According to r²SCAN+rVV10, amorphous Hf0.8Y0.11Mg0.09O1.855 (remark: a learned potential made the glass) has a harmonic heat capacity (500 K) of 0.346 J/(g K) and a harmonic heat capacity (600 K) of 0.357 J/(g K).
At the r²SCAN+rVV10 level, amorphous Ge33Sb26Te30S11 (remark: a learned potential made the glass) shows a harmonic heat capacity (500 K) of 0.252 J/(g K) and a harmonic heat capacity (600 K) of 0.253 J/(g K).
At the r²SCAN+rVV10 level, amorphous Si0.76Al0.24O1.88 (remark: a learned potential made the glass; the cells have voids) shows a harmonic heat capacity (500 K) of 0.979 J/(g K) and a harmonic heat capacity (600 K) of 1.04 J/(g K).
At the r²SCAN+rVV10 level, amorphous B–N–H (55 at.% B, 23 at.% N and 22 at.% H, density 2.413 g/cm³) (remark: a learned potential made the glass) shows a harmonic heat capacity (500 K) of 1.63 J/(g K) and a harmonic heat capacity (600 K) of 1.83 J/(g K).
According to r²SCAN+rVV10, amorphous Zn0.55Sn0.21Ga0.13Al0.11O1.33 (remark: a learned potential made the glass) has a harmonic heat capacity (500 K) of 0.551 J/(g K) and a harmonic heat capacity (600 K) of 0.569 J/(g K).
At the r²SCAN+rVV10 level, amorphous As32Sb31Te37 (remark: a learned potential made the glass) shows a harmonic heat capacity (500 K) of 0.226 J/(g K) and a harmonic heat capacity (600 K) of 0.227 J/(g K).
According to r²SCAN+rVV10, amorphous Si0.95P0.05O2.025 (remark: a learned potential made the glass) has a harmonic heat capacity (500 K) of 0.968 J/(g K) and a harmonic heat capacity (600 K) of 1.03 J/(g K).
At the r2SCAN meta-GGA level, amorphous B22Fe64Si14 (remark: a learned potential made the glass) shows a harmonic heat capacity (500 K) of 0.552 J/(g K) and a harmonic heat capacity (600 K) of 0.564 J/(g K).
According to r²SCAN+rVV10, amorphous Ta0.59Sc0.23Ti0.13La0.05O2.155 (remark: a learned potential made the glass) has a harmonic heat capacity (500 K) of 0.422 J/(g K) and a harmonic heat capacity (600 K) of 0.437 J/(g K).
According to r²SCAN+rVV10, amorphous Al0.29Ti0.27Zr0.25La0.19O1.76 (remark: a learned potential made the glass) has a harmonic heat capacity (500 K) of 0.617 J/(g K) and a harmonic heat capacity (600 K) of 0.641 J/(g K).
According to r²SCAN+rVV10, amorphous O0.625Al0.25Ti0.125 (remark: a learned potential made the glass) has a harmonic heat capacity (500 K) of 0.929 J/(g K) and a harmonic heat capacity (600 K) of 0.975 J/(g K).
At the r²SCAN+rVV10 level, amorphous SiBOxNy (Si:B = 63:37, O:N = 48:52) (remark: a learned potential made the glass) shows a harmonic heat capacity (500 K) of 1.04 J/(g K) and a harmonic heat capacity (600 K) of 1.13 J/(g K).
According to r²SCAN+rVV10, amorphous Sb33Ge31S36 (remark: a learned potential made the glass) has a harmonic heat capacity (500 K) of 0.327 J/(g K) and a harmonic heat capacity (600 K) of 0.330 J/(g K).
At the r²SCAN+rVV10 level, amorphous B60H40 at 1.435 g/cm³ (remark: a learned potential made the glass) shows a harmonic heat capacity (100 K) of 0.229 J/(g K), a harmonic heat capacity (150 K) of 0.451 J/(g K), a harmonic heat capacity (200 K) of 0.748 J/(g K), a harmonic heat capacity (250 K) of 1.07 J/(g K), a harmonic heat capacity (300 K) of 1.38 J/(g K) and a harmonic heat capacity (400 K) of 1.87 J/(g K).
At the r²SCAN+rVV10 level, amorphous Nb0.62Ti0.23Zr0.15O2.31 (remark: a learned potential made the glass) shows a harmonic heat capacity (500 K) of 0.610 J/(g K) and a harmonic heat capacity (600 K) of 0.633 J/(g K).
According to r2SCAN meta-GGA, amorphous Co76P24 (remark: a learned potential made the glass) has a harmonic heat capacity (500 K) of 0.458 J/(g K) and a harmonic heat capacity (600 K) of 0.464 J/(g K).
At the r²SCAN+rVV10 level, amorphous SiSrMgOxNy (Si:Sr:Mg = 79:16:5, O:N = 46:54) (remark: a learned potential made the glass) shows a harmonic heat capacity (500 K) of 0.821 J/(g K) and a harmonic heat capacity (600 K) of 0.873 J/(g K).
At the r²SCAN+rVV10 level, amorphous Al56Zr17La16Ti11 oxide (remark: a learned potential made the glass) shows a harmonic heat capacity (500 K) of 0.674 J/(g K) and a harmonic heat capacity (600 K) of 0.703 J/(g K).
According to r²SCAN+rVV10, amorphous Zn46In35Ga19 oxide (remark: a learned potential made the glass) has a harmonic heat capacity (500 K) of 0.496 J/(g K) and a harmonic heat capacity (600 K) of 0.510 J/(g K).
At the r²SCAN+rVV10 level, amorphous Sn0.4Zn0.29Al0.18Ga0.13O1.555 (remark: a learned potential made the glass) shows a harmonic heat capacity (500 K) of 0.536 J/(g K) and a harmonic heat capacity (600 K) of 0.555 J/(g K).
At the r2SCAN meta-GGA level, amorphous Ni56P16Ta28 (remark: a learned potential made the glass) shows a harmonic heat capacity (500 K) of 0.273 J/(g K) and a harmonic heat capacity (600 K) of 0.276 J/(g K).
According to r2SCAN meta-GGA, amorphous W0.6Zr0.4 (remark: a learned potential made the glass) has a harmonic heat capacity (500 K) of 0.167 J/(g K) and a harmonic heat capacity (600 K) of 0.168 J/(g K).
According to r²SCAN+rVV10, amorphous SiAlOxNy (Si:Al = 79:21, O:N = 40:60) (remark: a learned potential made the glass) has a harmonic heat capacity (100 K) of 0.189 J/(g K), a harmonic heat capacity (150 K) of 0.345 J/(g K), a harmonic heat capacity (200 K) of 0.486 J/(g K), a harmonic heat capacity (250 K) of 0.609 J/(g K), a harmonic heat capacity (300 K) of 0.713 J/(g K) and a harmonic heat capacity (400 K) of 0.867 J/(g K).
At the r²SCAN+rVV10 level, amorphous C56B30N14 at 2.801 g/cm³ (remark: a learned potential made the glass) shows a harmonic heat capacity (100 K) of 0.104 J/(g K), a harmonic heat capacity (150 K) of 0.255 J/(g K), a harmonic heat capacity (200 K) of 0.435 J/(g K), a harmonic heat capacity (250 K) of 0.622 J/(g K), a harmonic heat capacity (300 K) of 0.800 J/(g K) and a harmonic heat capacity (400 K) of 1.11 J/(g K).
According to r²SCAN+rVV10, amorphous Si93Zr7 oxynitride with 20% N (remark: a learned potential made the glass; the cells have voids) has a harmonic heat capacity (100 K) of 0.226 J/(g K), a harmonic heat capacity (150 K) of 0.368 J/(g K), a harmonic heat capacity (200 K) of 0.490 J/(g K), a harmonic heat capacity (250 K) of 0.594 J/(g K), a harmonic heat capacity (300 K) of 0.682 J/(g K) and a harmonic heat capacity (400 K) of 0.815 J/(g K).
At the r²SCAN+rVV10 level, amorphous Ge23Ga17Se60 (remark: a learned potential made the glass) shows a harmonic heat capacity (100 K) of 0.222 J/(g K), a harmonic heat capacity (150 K) of 0.269 J/(g K), a harmonic heat capacity (200 K) of 0.291 J/(g K), a harmonic heat capacity (250 K) of 0.304 J/(g K), a harmonic heat capacity (300 K) of 0.311 J/(g K) and a harmonic heat capacity (400 K) of 0.318 J/(g K).
According to r²SCAN+rVV10, amorphous Hf0.42Te0.58O2 (remark: a learned potential made the glass) has a harmonic heat capacity (100 K) of 0.150 J/(g K), a harmonic heat capacity (150 K) of 0.212 J/(g K), a harmonic heat capacity (200 K) of 0.258 J/(g K), a harmonic heat capacity (250 K) of 0.293 J/(g K), a harmonic heat capacity (300 K) of 0.319 J/(g K) and a harmonic heat capacity (400 K) of 0.352 J/(g K).
According to r²SCAN+rVV10, amorphous Ge42Se29Te29 (remark: a learned potential made the glass) has a harmonic heat capacity (100 K) of 0.204 J/(g K), a harmonic heat capacity (150 K) of 0.237 J/(g K), a harmonic heat capacity (200 K) of 0.252 J/(g K), a harmonic heat capacity (250 K) of 0.260 J/(g K), a harmonic heat capacity (300 K) of 0.265 J/(g K) and a harmonic heat capacity (400 K) of 0.269 J/(g K).
According to r²SCAN+rVV10, amorphous HfSiZrOxNy (Hf:Si:Zr = 77:15:8, O:N = 78:22) (remark: a learned potential made the glass) has a harmonic heat capacity (500 K) of 0.346 J/(g K) and a harmonic heat capacity (600 K) of 0.359 J/(g K).
At the r2SCAN meta-GGA level, amorphous W53Y47 (remark: a learned potential made the glass; the alloy has partly unmixed) shows a harmonic heat capacity (500 K) of 0.177 J/(g K) and a harmonic heat capacity (600 K) of 0.178 J/(g K).
According to r²SCAN+rVV10, amorphous Al0.6Hf0.4O1.7 (remark: a learned potential made the glass) has a harmonic heat capacity (500 K) of 0.503 J/(g K) and a harmonic heat capacity (600 K) of 0.526 J/(g K).
According to r²SCAN+rVV10, amorphous Hf0.59Zr0.35Ba0.06O1.94 (remark: a learned potential made the glass) has a harmonic heat capacity (500 K) of 0.373 J/(g K) and a harmonic heat capacity (600 K) of 0.385 J/(g K).